DFT results

| Crystal | Case | Theory | H-Br internuclear distance for the bond formed in going from reactants to products [Å] | Mayer bond order for the hydrogen–bromine bond established in the course of the reaction |
|---|---|---|---|---|
| the transition state of the gas-phase protolysis Ta(NH2)Br4 + NH3 → Ta(NH2)2Br3 + HBr | singlet path, step 1 of 2 | ωB97X-D3(BJ) | 2.15 | 0.25 |
| the reactant complex of the gas-phase protolysis BBr3 + HN(CH3)2 → BBr2N(CH3)2 + HBr | singlet | ωB97X-D3(BJ) | 2.92 | 0.00 |